Simulation summary

Calculations on BCa2InPd6 (space group C2/m, no. 12) with r2SCAN yield a distance between the nearest palladium and boron atoms of 2.07 Å, a distance between the nearest palladium and indium atoms of 2.68 Å and a distance between the nearest calcium and palladium atoms of 3.00 Å.
With r2SCAN, we obtain for C2CeRh (space group P43, no. 78) a shortest C–C distance of 1.35 Å, a distance between the nearest rhodium and carbon atoms of 2.05 Å and a distance between the nearest cerium and carbon atoms of 2.77 Å.